Computed values

| Compound | System | Functional | Remark | E_B(Ru 3d5/2) − E_B(substrate Ru 3d5/2) [eV] |
|---|---|---|---|---|
| bare RuAl(110) | Ru atom (bonded to 7 C, and to 2 Al of the surface) of intact adsorbed tricarbonyl(1,3-cyclohexadiene)ruthenium, coverage 1.00 per nm² | PBEsol ΔSCF on r2SCAN+rVV10 geometries | its lab check passed, but had no case like this; less sure for a transition metal in a compound | 1.54 |